DFT results

compound, symmetry, system, functional, remark, ω_max(Γ) [cm-1]
LaRhGe, P4/nmm, -, GGA-PBEsol, without LO-TO splitting, 223
Fe1 Nb1 V1, "Imma, no. 74", (010)-plane biaxial strain: +2.4%, PET-OMat-S (machine-learned potential), without LO-TO splitting, 347
As1 Na3 Sb2 Sr3, "P-62m, no. 189", P = 3 GPa, vdW-DF2, without LO-TO splitting, 205
CsIF2, P63/mmc, -, PET-MAD-S 1.6 (machine-learned potential), without LO-TO splitting, 476
Hg2 S2 Te3 Zn3, "R3m, no. 160", -, GGA-PBEsol, without LO-TO splitting, 313
As1 Cd1 N1 Th1, "R-3m, no. 166", -, HSE, without LO-TO splitting, 552
Au1 Li1 O4 Sr2, "P4/mmm, no. 123", -, SevenNet-0 (machine-learned potential), without LO-TO splitting, 591
Al2 Ti1, "P6222, no. 180", with the lattice vectors of TiSi2, HSE, without LO-TO splitting, 441